When interstitial O near the interface of SiO2 on the polar faces of 4H-SiC (4.6 Å into the 4H-SiC from interface 1, the Si face, (0001), of 4H-SiC against SiO2, bonded to 1 C + 1 Si at charge 0, bonded to 3 Si at charge -2) is calculated with TASK (remark: one site in one model; shallow levels aren't counted), the trap charge state in equilibrium with EF at Ev of 4H-SiC is 0.00 e and the lowest-formation-energy charge state at the 4H-SiC conduction band minimum is -2 e.